Calculated properties

crystal, symmetry, theory, mean atomic volume [A^3/atom]
Zr3Ag2AuAl3, P-62m, rMS-RPBEl, 18.7